Calculations on ordered RbZnAs$_{0.5}$P$_{0.5}$ (P$\bar{3}$m1, No. 164) ((2,2) superlattice) with r²SCAN yield a theoretical band gap of 0.79 eV.

Calculations on Y$_3$ZrIr$_2$Rh$_2$ (P4/mmm, No. 123) ((4,4) superlattice) with PET-OMAD-S (machine-learned potential) yield a shear modulus (Hill average) of 38.71 GPa, a Young's modulus (Hill average) of 105.8 GPa, an elastic constant C11 of 166.1 GPa, an elastic constant C12 of 112.9 GPa, an elastic constant C13 of 112.8 GPa and an elastic constant C33 of 175.1 GPa.

Calculations on NaLiPbGeBr$_6$ (R3, No. 146) with GAM yield a hole mass (harmonic mean over directions) of 0.686 m_e.

With GGA-PBEsol, we obtain for Fe3CoAl4 (P4/mmm) a lattice constant a of 2.838 Å, a lattice constant c of 11.37 Å, a density of 6.065 g/cm³, a mean distance to the nearest neighbour of 2.458 Å and a mean distance from Al to its 8 nearest neighbours of 2.459 Å.